First-principles data

r2SCAN-D4//ωB97X-D3(BJ) predicts that the reactant complex of the gas-phase protolysis W((CH3)3CN)2(N(CH3)2)2 + N2H4 → W((CH3)3CN)2(N(CH3)2)(NH2NH) + HN(CH3)2 (multiplicity: singlet) (remark: not checked against measurements) has a H − H(separated reactants) at 298 K of -23.9 kJ/mol.